Q: What does DFT (PBEsol) give for C on S's site next to a vacancy of W in 2H-WS2 [P63/mmc] (2H polytype, at the measured lattice, charge -2, C1 symmetry)?
A: The ⟨d(C–S)⟩ over 2 S neighbors of the defect C is 1.797 Å.

Task: estimate the r²SCAN+rVV10 result for the reaction O-GaEt2* + O → O-GaEt(CH2CH2)* + OH (hydrogen abstraction by a radical; following O-H* + GaEt3 → O-GaEt2* + C2H6; the grafted Ga is bonded to one O and one OH of the surface) on hydroxylated β-Ga2O3(010), with 5.8 terminal OH and 5.8 bridging OH per nm² (1.37 nm² cell) (remark: not checked against measurements).
Answer: reaction energy with both reactants and products at infinite separation -0.66 eV